formula, case, method, remark, result
Mo at the Cu(111)/N-terminated wurtzite AlN(0001̄) coincidence interface, "one solute atom per 0.72 nm², matched at 13:9 surface cells, rotated by 13.9°, AlN strained by -2.2% and -2.2%", r²SCAN, "not checked against measurements; an idealized interface, with no sites tried inside the AlN; the cell's two interfaces act on each other across the thin layer; the fracture surfaces are metastable; the conductor would break within itself first; includes a transfer of charge that parted faces wouldn't have", free-surface segregation energy from a substitutional site in bulk Cu (negative if bound) (solute on the AlN fracture surface) -3.87 eV
fluorine solute at the Σ7 CSL symmetric tilt boundary (321)[1̄11] in fcc copper, one solute atom per 0.96 nm², r²SCAN, not checked against measurements, free-surface segregation energy from a substitutional site in bulk Cu (negative if bound) (solute at its most stable site on either fracture surface) -2.75 eV